Calculated properties

the reaction Al(CH3)3Cl* → Al(CH3)2Cl* + CH3* on Ru(0001) / optB88-vdW//rev-vdW-DF2 (remark: the same calculation in rev-vdW-DF2 missed its lab check; a bond is so stretched that an adsorbate may be little more than its pieces) / transition-state energy relative to the adsorbed reactant 0.13 eV